Simulation summary

r2SCAN+rVV10 gives the reaction MoF6 → MoF5* + F* (dissociative adsorption) on unpassivated monoclinic HfO2(-111) surface (1.31 nm² cell) (remark: this method missed its lab check on barriers; a higher saddle may lie on the way; a lower path may exist; the saddle covers only a later part of the step) an E_a (relative to the path's starting point) of 0.66 eV, a saddle-point energy relative to the separated reactants of -3.39 eV and a max(E_j − E_i) over all states i and later states j of the reaction path of 0.66 eV. DD-r2SCAN predicts that F_{i}-Li_{Ga} in gallium nitride (in its lowest form at each charge) (remark: not checked against measurements) has a lowest principal elastic dipole moment at charge -2 and E_F = E_v (positive sign: defect expands the lattice) of 8.9 eV, a second-largest principal value of the elastic dipole tensor P_ij at q = -2 with the Fermi level at the valence band edge (positive sign for expansion) of 11.1 eV and a maximum eigenvalue of the elastic dipole tensor P_ij for q = -2 and E_F = E_VBM (positive = expansive) of 20.3 eV.